First-principles data

Compound; Space group; Functional; Formation energy per atom [eV/atom]
Fe-Pt-Cu compound FePt3Cu2; Cmmm; DFT-r2SCAN; -0.26